DFT results

Σ19 (116)[1-10] symmetric tilt grain boundary in fcc Cu by DFT-PBEsol (remark: not checked against measurements; a lower structure may exist; the work of separation may be too high; may not be converged; the cut leaves faces that lie above the crystal's plain ones; may depend on the cell's size) → interfacial work of separation 3.25 J/m2
junction of two bcc W(110) electrodes separated by B at 12.3 atoms per nm², stacking from bottom to top, close-packed rows parallel by DFT-PBEsol (remark: the same calculation in r2SCAN missed its lab check; an idealized interface; the parted faces rebuild) → work of separation at the weakest cut 5.87 J/m2
Σ33 [1-10](118) symmetrical tilt grain boundary in body-centered cubic molybdenum by RPBE (remark: not checked against measurements) → interfacial work of separation 4.20 J/m2
Σ5 (430)/(100)[001] asymmetric tilt grain boundary in diamond-cubic Si by DFT-PBEsol (remark: not checked against measurements) → interfacial work of separation 2.63 J/m2
Σ85 (760)[001] symmetric tilt grain boundary in fcc Ir by DFT-PBEsol (remark: not checked against measurements; a lower structure may exist; the work of separation may be too high; may not be converged; may depend on the cell's size) → interfacial work of separation 5.52 J/m2
the fcc Rh(111) / 3.6 S atoms per nm² / fcc Rh(111) junction, listed from the bottom up, close-packed rows parallel, the two leads aligned by DFT (r2SCAN) (remark: this method missed its lab check; an idealized interface; the parted faces rebuild; it has moments that may be an artifact) → work of separation at the weakest cut 3.34 J/m2
Σ51 (117)[1-10] symmetric tilt grain boundary in rock-salt MgO by DFT (r2SCAN) (remark: not checked against measurements) → interfacial work of separation 1.20 J/m2
the Σ33 (441)[1-10] symmetric tilt grain boundary in fcc Al by RPBE (remark: not checked against measurements) → interfacial work of separation 1.35 J/m2